CoIr4Pt3Sr8 [R3m] / r2SCAN meta-GGA (remark: doubtful: it includes the strain energy of another functional's geometry) / energy of mixing from Sr2IrPt and Sr2IrCo in the R3m structure: -16.98 meV/atom